Computed values

Compound & Space group & Theory & Formation energy [eV per atom] \\
\hline
YPdCuZn & R3m & DFT (r2SCAN) & -0.51 \\
Ti5NbC4 & C2/m & DFT (r2SCAN) & -0.80 \\
Ca4Al3Sn & Pmm2 & DFT (r2SCAN) & -0.40 \\
orthorhombic VFeSi & #62 & DFT (r2SCAN) & -0.42 \\